First-principles data

KWSbO6 [Ima2] by HSE06 → calculated band gap 4.46 eV
PdAuIn2 [P-3m1] by r2SCAN → surface energy of the lowest termination of the easiest face 0.75 J/m², work function of the lowest termination of the easiest face 4.00 eV
pyrite-type ruthenium disulphide by HSE06 → calculated band gap 1.71 eV; vs experimental value: band gap 1.4 eV
Sr-Cu-Ga compound SrCu2Ga3 [Cmcm] by r2SCAN → volume 17.9 Å³/atom
La3CoGe3 [C2/m] by PBEsol → calculated band gap 0.00 eV
K2ZnO2 (potassium zinc oxide) [Ibam] by HSE06 → calculated band gap 3.71 eV
rubidium hexaiodostannate(IV) [Fm-3m] by HSE06 → calculated band gap 0.85 eV
Pt-Be compound Pt3Be2 [P-3m1], (10-10) face by r2SCAN → work function 4.90 eV